First-principles data

At the r2SCAN level, IrTa3Zr2 (10-11) (No. 194) (terminated by Ta over Zr) shows an E_vac − EF of 3.44 eV. At the r2SCAN level, Pt at infinite dilution in AlV2C MAX phase (No. 194) (remark: it replaces Al; with a chemical potential of -0.67 eV for the replaced atom) shows a ΔH_sol (elemental solute reference) of -1.08 eV. According to HSE06, F at the O position (F_O) in tetragonal VLaO4 (No. 141) has an ε(0/1+) − Ev of 3.07 eV and an Ec − ε(0/1+) of 1.51 eV. At the r2SCAN with HSE06 band edges level, an Ir vacancy (VIr) in skutterudite IrP3 (No. 204) (Δμ at the growth limit of lowest defect ΔHf) (remark: further charges may be stable) shows an E_form at the VBM (q = 0) of 3.08 eV, an E_form at the VBM (q = -1) of 3.09 eV, an E_form at the VBM (q = -2) of 3.12 eV and an E_form at the VBM (q = -3) of 3.20 eV.